{"compound": "freestanding ZrO2 membrane with (112) faces and 8 cation layers, derived from the tetragonal P42/nmc polymorph", "system": "indices for (a, b, c) = (3.6, 3.6, 5.2) Å, substitutional NH on O sites, 1 per 37 Å² on each side", "method": "HSE06 on r²SCAN+rVV10 geometries", "remark": "not checked against measurements; it may have no barrier to the lower form; sensitive to the arrangement of H; only metastable", "absolute difference in E_vac between the top and bottom surfaces [eV]": 0.02, "change in ionization potential relative to the bare film (from the bulk VBM, averaged over both surfaces) [eV]": 0.92}
{"compound": "freestanding Hf0.5Zr0.5O2 membrane with (110) faces and 6 cation layers, derived from the tetragonal P42/nmc polymorph", "system": "orientation given in the axes of a 3.6 × 3.6 × 5.2 Å cell, Hf planes alternating with Zr planes, 2 HF per surface, in-plane cell area 26 Å²", "method": "PBEsol on r²SCAN+rVV10 geometries", "remark": "not checked against measurements; it may have no barrier to the lower form; sensitive to the arrangement of H; only metastable", "absolute difference in E_vac between the top and bottom surfaces [eV]": 0.00}
{"compound": "free-standing brookite TiO2(100) slab with 6 cation layers", "system": "Miller indices referred to a 9.2 × 5.4 × 5.1 Å cell, 4 H2O adsorbed per 28 Å² surface cell on each side", "method": "PBEsol on r²SCAN+rVV10 geometries", "remark": "not checked against measurements; some molecules are loosely bound and turn easily; sensitive to the arrangement of H", "absolute difference in E_vac between the top and bottom surfaces [eV]": 0.01}
{"compound": "a free-standing (110) film of 8 cation layers cut from monoclinic (P21/c) HfO2", "system": "with 3 × (O replaced by NH) on each face per 38 Å² cell", "method": "LDA on r²SCAN+rVV10 geometries", "remark": "not checked against measurements; sensitive to the arrangement of H", "absolute difference in E_vac between the top and bottom surfaces [eV]": 0.00}